Within PBEsol on HSE06 bands + SOC, tetragonal SiS2 in I-42d (+0.5% uniaxial strain along [100]) is found to have a one-third of the trace of the electron mobility tensor at 300 K of 128.2 cm2/V·s, an electron mobility μe in the loading direction at T = 300 K of 116.1 cm2/V·s, an average electron mobility perpendicular to the stress at 300 K of 134.3 cm2/V·s, a directionally averaged hole mobility at 300 K of 22.96 cm2/V·s, a μp (∥ stress, 300 K) of 21.98 cm2/V·s and an average μh normal to the stress axis at 300 K of 23.45 cm2/V·s.
Within PBEsol on HSE06 bands + SOC, hawleyite (cadmium monosulfide) (+1% uniaxial strain along [001]) is found to have a one-third of the trace of the electron mobility tensor at 300 K of 413.7 cm2/V·s, an electron mobility μe in the loading direction at T = 300 K of 415.4 cm2/V·s, an average electron mobility perpendicular to the stress at 300 K of 412.8 cm2/V·s, a directionally averaged hole mobility at 300 K of 31.06 cm2/V·s, a μp (∥ stress, 300 K) of 29.33 cm2/V·s and an average μh normal to the stress axis at 300 K of 31.93 cm2/V·s. In experiments on unstrained CdS (P63mc), the hole mobility is 0.005 m²/(V s) (300 K, pure). In experiments on unstrained CdS (sphalerite, F-43m), the electron mobility is 20 cm²/(V s).